{"compound": "MgZnO2", "space_group": "I41/amd", "system": "-2.4% uniaxial strain along [001]", "method": "WC", "calculated VBM–CBM gap [eV]": 2.1, "observed": "Mg0.5Zn0.5O (alloy): band gap = 4.5 eV (film)"}
{"compound": "ordered BaSrTiTe3.5Se0.5", "space_group": "P1, triclinic", "system": "P = 4 GPa", "method": "DFT (PBEsol)", "calculated VBM–CBM gap [eV]": 0.6}
{"compound": "LiScPb2O6", "space_group": "R3", "system": "-0.8% uniaxial strain along [11-20]", "method": "HSE06 hybrid DFT", "calculated VBM–CBM gap [eV]": 2.3}
{"compound": "ordered CdS0.25Se0.25Te0.5", "space_group": "R3m, rhombohedral", "system": "+0.5% biaxial strain parallel to (0001)", "method": "HSE06 hybrid DFT", "calculated VBM–CBM gap [eV]": 0.9}
{"compound": "Mg3NAs", "space_group": "Pm-3m, cubic", "system": "at the lattice parameters of Mg3NSb", "method": "r2SCAN meta-GGA", "calculated VBM–CBM gap [eV]": 1.5}
{"compound": "ordered In0.75Al0.25Bi", "space_group": "R3m, rhombohedral", "method": "rMS-RPBEl", "calculated VBM–CBM gap [eV]": 0.0}
{"compound": "SnPb3S8", "space_group": "P422, tetragonal", "method": "HSE06 hybrid DFT", "remark": "doubtful", "calculated VBM–CBM gap [eV]": 0.5}
{"compound": "Rb2NaP", "space_group": "P63/mmc, hexagonal", "system": "+1.5% biaxial strain parallel to (0001)", "method": "DD-RSH-CAM", "calculated VBM–CBM gap [eV]": 1.1}